We ran r²SCAN+rVV10 on a Si atom (in Cl5Si2; bonded to 2 Cl and Si, and to O of the surface) of the adsorbed product of the step O-H* + Si2Cl6 → O-Si(SiCl3)Cl2* + HCl (SiCl3 = trichlorosilyl) on GaN(0001), with OH on three in four of the top Ga atoms and H2O on the rest (coverage 0.95 per nm²) (remark: the slab has an unscreened polarization field; the surface is metastable, as it has a lower form; the product may have lower forms) and found that its Si–Cl bond length is 2.08 Å, its d_Si-Si is 2.35 Å, its Si(adsorbate)-O(surface) bond distance is 1.58 Å and its height above the topmost non-hydrogen atom of the adsorbate-free surface is 1.6 Å.

We ran r²SCAN+rVV10 on one Mn atom on suspended graphene with a C mono-vacancy under 2% tensile biaxial strain (remark: this method missed its lab check) and found that its energy at the most stable site relative to an adatom on the pristine sheet is -5.80 eV and its ETS for penetration vs. adatom on the pristine sheet is -3.68 eV.

We ran optB88-vdW//rev-vdW-DF2 on H loss from cyclo[C(CH3)(O)CHCHCHCH]* to the surface, giving cyclo[C(CH3)(O)CHCCHCH]* + H*, on Rh(100) (remark: not checked against measurements) and found that its reaction energy at infinite separation of the adsorbed species is 0.54 eV.

We ran PBEsol on rescaled r²SCAN geometries on a pair of carbon and hydrogen interstitials in AlRu in Pm-3m (CsCl prototype, 108-site supercell, pair distance 3.38 Å, 1 common host neighbour, C coordinated by 2 Al and 4 Ru, H by 2 Ru and 2 Al) (remark: not checked against measurements) and found that its binding energy (positive for attraction) is -0.024 eV.

When an O atom (neighbours Ga at 1.90 Å (which has 5 O), In at 2.04 Å (6 O), In at 2.07 Å (5 O); 3.62 Å from the defect) at an O vacancy (charge 0; the missing O was bonded to 1 In and 2 Ga; nearest metals Ga at 1.4 Å, Ga at 2.0 Å, In at 2.1 Å, Ga at 3.4 Å and Ga at 3.4 Å) in amorphous InGaO_x (In/Ga = 1/2) (broadening = 1 eV, energy calibrated to expt. ZnO peak) is calculated with r²SCAN with a full core hole (remark: not checked against measurements; a learned potential made the glass), the X-ray absorption cross-section σ at O K-edge peak 1 of 2 is 0.74 Mb and the O K-edge XANES peak height (absolute cross section, 2nd of 2 peaks) is 1.14 Mb.

We ran r²SCAN+rVV10 on a C atom (bonded to 3 H and N; one of 8 alike) of intact adsorbed Hf(NMe2)4 on bare Ge(100) in the p(2×2) buckled-dimer reconstruction (adsorbed at a surface density of 0.78 × 10¹⁴ per cm²) and found that its shortest C–H bond is 1.09 Å, its maximum C–H bond length is 1.10 Å, its C–N bond length is 1.45 Å and its height above the topmost non-hydrogen atom of the adsorbate-free surface is 4.6 Å.

We ran scalar-relativistic r²SCAN on an isolated neutral Os–Ir atom pair (lowest electronic state identified) and found that its highest occupied molecular orbital (HOMO) energy at r = 1.6 Å is -3.80 eV, its highest occupied molecular orbital (HOMO) energy at r = 1.8 Å is -4.20 eV and its highest occupied molecular orbital (HOMO) energy at r = 2 Å is -4.91 eV.

We ran HSE06 ΔSCF on r²SCAN geometries on a defect pair of a Li atom occupying a Ga lattice site and a Zr atom occupying a Ga lattice site in monoclinic Ga2O3 (charge -1, on the Ga site with 6 O at 1.94 to 2.07 Å, atom: Li with 6 O at 1.95 to 2.36 Å, part of the defect) (remark: such values missed their lab check, which had only other elements) and found that its Li 1s BE shift referenced to the lithium-on-gallium defect with charge -2 is 0.58 eV.

We ran HISS on an O vacancy near the interface of HfO2/SiO2 on Si(001) (model 2) (4.6 Å into the amorphous HfO2 from interface 3, the second interface of SiO2 with HfO2, at a site bonded to 3 Hf, Fermi level at the VBM of Si, against O2 molecules) (remark: one site in one model; a lower structure may be missing; not checked against measurements) and found that its ΔEf, charge state +2 is 3.89 eV.

We ran DFT-r2SCAN on a defect pair of an O interstitial defect and an O interstitial defect in zinc-blende Si0.5Ge0.5 (an ordered alloy, charge 0, Cs symmetry, local vibrational mode: the 2nd highest of 7, mainly a stretch of Si-O) and found that its mode kinetic energy fraction on the second of the defect's two O atoms is 0.70, its mode KE fraction on one Si (1.61 Å from defect O) is 0.24, its fraction of the mode's kinetic energy on one of the two O atoms of the defect is 0.05 and its vibration angle from a ⟨110⟩ direction for the other defect O atom is 17 °.

We ran RPBE on Ni solute at the CSL-matched Mo(110)‖Ti(0001) interface (areal solute density 1/1.05 nm⁻², commensurate 15:14 surface cells, θ = 0.4°, ε(Ti) = 1.4%, -0.6%) (remark: not checked against measurements; an idealized interface, with no sites tried inside the Ti; the partner has distorted; may depend strongly on the coverage) and found that its E_seg,min (from a bulk Mo substitutional site, negative if bound) is -1.70 eV.

We ran r²SCAN with semicore states on an O atom (bonded to 2 In and 1 Zn at 1.98 to 2.16 Å) in amorphous InZnO_x (In/Zn = 2/1) (quenched, defect-free, sample ID 4) (remark: such values missed their lab check; a learned potential made the glass) and found that its NQCC C_Q for ¹⁷O is 5.40 MHz.

When the thermal CoSi2 ALD cycle Co(iPr-DAD)2/purge/SiH3N(CH3)2/purge on Co/Si-terminated CoSi2(110) (doses: 10 Pa for 2 s then 100 Pa for 10 s, with 5 s purges, iPr-dad: 1,4-diisopropyl-1,4-diazabutadiene) is calculated with a mean-field microkinetic model on RPBE//rev-vdW-DF2 (worse than guessing on published processes) (remark: this model missed its lab check; the model has no sink for the precursor's carbon, so any that stays limits growth; no growth of CoSi2, with solid C favoured; that may be false, as this functional puts deposition too far uphill), the net Co loading per cycle at T = 300 °C is 0.00 atoms/nm², the net Si loading per cycle at T = 300 °C is 0.0060 atoms/nm², the net Co loading per cycle at T = 400 °C is 0.00 atoms/nm² and the net Si loading per cycle at T = 400 °C is 0.0056 atoms/nm².

We ran LAK ΔSCF on r²SCAN geometries on an O atom (of a hydroxyl; neighbours Ga at 1.93 Å (which has 4 O), Zn at 2.18 Å (3 O), Ga at 2.23 Å (5 O); H at 1.008 Å; 1.01 Å from the defect) at interstitial H (charge -1; as a hydroxyl; nearest metals Ga at 2.4 Å, Ga at 2.6 Å, Zn at 2.6 Å, Ga at 2.7 Å and Zn at 2.9 Å) in amorphous GaZnO_x (Ga/Zn = 5/1) (remark: a learned potential made the glass; metals trap two of the electrons; includes a lasting rearrangement of the glass; without the cell's charged background, about 0.2 eV higher per unit of positive charge) and found that its core-electron binding energy shift ΔCEBE of O 1s from the O mean in the defect-free film is 1.54 eV.

We ran rev-vdW-DF2 on the band of the bend of OH bonded to two Al (the highest in wavenumber of 3 such; 3 modes per cell) at the reacting site before the step O-H* + Si(nPr)Cl3 → O-Si(nPr)Cl2* + HCl on hydroxylated α-Al2O3(0001), with 15.3 bridging OH per nm² (1.4 nm² cell) (remark: not checked against measurements) and found that its surface-normal component of the infrared intensity per cell is 25 km/mol.

We ran binary-encounter-Bethe (BEB) theory on G0W0 levels//ωB97X-D3(BJ) on gaseous Ni(CO)3(PF3) (name: tricarbonyl(trifluorophosphine)nickel) (remark: not checked against measurements) and found that its total electron impact ionisation cross-section at 70 eV is 17.3 Å², its total electron impact ionisation cross-section at 100 eV is 18.3 Å², its total electron impact ionisation cross-section at 200 eV is 16.7 Å², its total electron impact ionisation cross-section at 500 eV is 11.1 Å² and its total electron impact ionisation cross-section at 1000 eV is 7.12 Å².

We ran ωB97X-D3(BJ) on gaseous La(NHMe)3 (name: tris(methylamido)lanthanum) and found that its La Hirshfeld charge is 0.88 e and its Hirshfeld charge on each methylamido ligand is -0.29 e.

We ran r²SCAN + T-matrix on a Ta interstitial defect in cubic BAs in F-43m (q = +1) (remark: not checked against measurements) and found that its lowest resonant phonon-scattering frequency, sharp or broad, from the scattering phase shifts is 2.7 THz.

When an O atom (bonded to 3 Zn; 3.43 Å from the defect) at interstitial H (charge -1; as a hydroxyl; nearest metals Zn at 2.3 Å, Zn at 2.4 Å, Zn at 2.4 Å, Zn at 2.7 Å and Ga at 2.9 Å) in amorphous GaZnO_x (Ga/Zn = 1/2) is calculated with LAK on r²SCAN geometries (remark: such values missed their lab check; a learned potential made the glass; it may ionize in a larger cell; metals trap two of the electrons, and in HSE06 such forms are almost never as stable as charge +1; includes a lasting rearrangement of the glass), the NQCC C_Q for ¹⁷O is 4.70 MHz.

We ran RPBE//rev-vdW-DF2 on N2H4 adsorbed on Mo(110) precovered with 1.1 PhMe per nm² (1.75 nm² cell) (remark: the same calculation in rev-vdW-DF2 missed its lab check on clean surfaces; the clean surface's cell may differ in width) and found that its adsorption energy penalty vs. the clean surface (positive = weaker binding) is 0.21 eV.

When a surface In atom (bonded to 5 O, and to Cl of the adsorbate; 0.9 Å below the adsorbate-free surface's top heavy atom; one of 2 alike) beside reacted TiCl4 (split into Cl3Ti (on In and O) and Cl (on In)) on bare bixbyite In2O3(111) (coverage 0.56 per nm²) is calculated with r²SCAN on r²SCAN+rVV10 geometries (remark: other products may be lower), the net Bader charge of the indium atom in the ground state is 1.91 e and the QTAIM charge of In in the presence of the core hole, including the hole's charge is 2.31 e.

We ran HSE06 on r²SCAN geometries on an O atom (neighbours Ga at 1.82 Å (which has 3 O), Ga at 1.91 Å (4 O), Zn at 1.96 Å (4 O); 2.69 Å from the defect) at an O vacancy with one H 2.2 Å away (charge -1; as H on metal; the missing O was bonded to 3 Ga; the metals nearest to the vacant site are Ga at 1.6 Å, Ga at 1.6 Å, Ga at 2.5 Å, Ga at 3.2 Å and Ga at 3.3 Å) in amorphous In-Ga-Zn oxide (In:Ga:Zn = 1:3:2) (remark: such values missed their lab check; a learned potential made the glass; metals trap two of the electrons, and in HSE06 such forms are almost never as stable as charge +1) and found that its NQCC C_Q for ¹⁷O is 4.04 MHz and its asymmetry parameter of the nuclear quadrupole interaction is 0.48.

When the band of the bend of CH bonded to two C and Ir (the 3rd highest in wavenumber of 6 such; one mode per cell) at the reacting site after the step Pt(MeCp)Me3 → Pt(MeCp)Me2* + Me* on pristine Ir(111) (in-plane cell area of 1.0 nm²) is calculated with r²SCAN+rVV10 (remark: not checked against measurements; other bonds also changed, which the equation doesn't show; the product may have lower forms), the surface-normal component of the infrared intensity per cell is 0.1 km/mol.

We ran r²SCAN+rVV10 on the reaction La-O + H2 → La-H + H-O of one molecule with one La-O bond in La2Si2O7 in the amorphous state (at one 2.53 Å bond picked as typical, with the attacked La bonded to 8 O, and the leaving O to 4 La at angles of 93°, 103° and 111° to the bond, with the molecule beside it, before it reacts) (remark: a learned potential made the glass; other bonds change too) and found that its La–O distance for the scissile bond (attacked to departing atom) is 2.48 Å, its d(La–H) between the attacked atom and the attacking atom from the molecule is 2.51 Å, its H–H separation between the attacking and transferring atoms of the molecule is 0.75 Å and its r(leaving O···transferred H) is 3.81 Å.